First-principles data

Formula  System  Method  Remark  ¹⁷O quadrupolar coupling constant C_Q [MHz]
InGaZnO4 in a low-density amorphous state at 4.75 g/cm³  O atom (bonded to 2 In and 2 Zn at 1.98 to 2.13 Å), defect-free, quenched sample 5  r²SCAN with semicore states  such values missed their lab check; a learned potential made the glass  -2.53